Calculated properties

Task: estimate the HSE result for ordered PbSnSe0.5S1.5 (space group Cmmm).
Answer: V/N 26.2 Å³ per atom

Task: estimate the GGA-PBEsol result for Rh4NiCu5 (space group P3m1) (-1% biaxial strain in the (0001) plane) (remark: doubtful).
Answer: magnetization M 0.10 μB per atom

Q: What does GGA-PBEsol give for CuZrF6 (space group I4/m)?
A: The V/N is 16.0 Å³ per atom.

Q: What does MACE-MPA-0 (machine-learned potential) give for PbCd2ZnSe4 (space group Cm) (-0.8% biaxial strain in the (010) plane)?
A: The V/N is 30.1 Å³ per atom.

Task: estimate the r2SCAN+D3(BJ) result for ordered WS1.5Se0.5 (space group R3m) (-3.6% biaxial strain in the (0001) plane).
Answer: a 3.085 angstrom, c 76.84 angstrom, ρ_calc 8.538 g cm⁻³, nearest-neighbor distance averaged over all atoms 2.404 angstrom, shortest bond length from Se to its first coordination sphere 2.499 angstrom and longest center-to-vertex distance in the Se coordination polyhedron 2.500 angstrom

Task: estimate the r²SCAN result for TiSiO4 (space group Cmmm).
Answer: transverse sound velocity vt of the polycrystalline aggregate 6.146 km/s and Debye temperature (elastic) 973.4 K

Task: estimate the LDA result for Co2Ir3Al4 (space group Pmmm) (spins 120° spiral).
Answer: magnetization M 0.00 μB per atom

Q: What does LDA give for hcp Mg (space group P63/mmc) (+1% biaxial strain in the (0001) plane) (remark: doubtful: the k-mesh, or the interpolation on it, may be too coarse)?
A: The lowest Γ-point phonon frequency excluding acoustic modes (imaginary reported as negative) is 130.7 cm-1.